First-principles data

When the Al-N pair (Al_Si–N_O) in alpha-quartz silicon dioxide (in its lowest form at each charge) is calculated with r2SCAN (remark: depends on the cell's size; its two charges lie on unlike sites or axes; not checked against measurements), the ∂(ε(+1/0) − E_VBM)/∂P is 102 meV/GPa and the ∂(E_CBM − ε(+1/0))/∂P is -9 meV/GPa.